DFT results

formula  symmetry  case  method  atomic volume [Å³ per atom]
GaInAsSb  Pmm2  -  GGA-PBEsol  28.4
Al3B5N8  Cm  +1% uniaxial strain along [100]  GGA-PBEsol  7.6